Simulation summary

| Formula | System | Theory | Zn-Te bond distance (bond to the leaving group) [Å] |
|---|---|---|---|
| the intermediate in the aqueous oxidation of the Zn-Te bond of Zn(OH)(H2O)2-TeH (a cluster model of ZnTe) by H2O2 | 3 further explicit waters, etchant at 1 mol/L, multistep oxidation; at this point: with the bond whole and a new group other than water on the metal | B3LYP-D4/C-PCM | 2.578 |